{"formula": "Co2AgPd", "sg": "P-6m2", "case": "-1.6% uniaxial strain along [1-100]", "xc": "MACE-MPA-0 (machine-learned potential)", "strain energy per atom [meV atom⁻¹]": 1.997, "σ (uniaxial, tension positive) [GPa]": -2.846}